Calculated properties

crystal  symmetry  case  theory  remark  result
Nb  Im3̄m, no. 229  interstitial Pd diffusion  optB86b-vdW on r2SCAN geometries  not checked against measurements  solution energy at the highest saddle (against bulk Pd) 2.86 eV
β-phase Si₃N₄ (0001) surface with areal densities of 6.0 NH₂/nm² and 6.0 NH/nm²  -  band of the Si-N stretch of NH2 bonded to Si (mixed with the motion of the slab's own bonds; 3 modes per cell) at the reacting site after the step N-H* + Hf(MeCp)2Me(OMe) → N-Hf(MeCp)2(OMe)* + CH4, cell area 1.5 nm²  rev-vdW-DF2  not checked against measurements; the product may have lower forms  infrared intensity (per cell, field normal to the surface) 2.2 km/mol